## orthorhombic Ba<sub>2</sub>SnTiO<sub>6</sub> [Amm2], uniaxially strained by +0.5% along [001]
r2SCAN meta-GGA results
electron band mass: 0.46 m_0

## tetragonal KLaSn<sub>2</sub>O<sub>6</sub> [P4/mmm]
vdW-DF-cx results
electron band mass: 0.19 m_0

## rhombohedral Sc<sub>2</sub>In<sub>2</sub>AlN<sub>5</sub> [R3m]
DFT (PBE) results
electron band mass: 0.38 m_0

## rhombohedral InAlO<sub>3</sub> [R3c]
PBE+D3(BJ) results
electron band mass: 0.27 m_0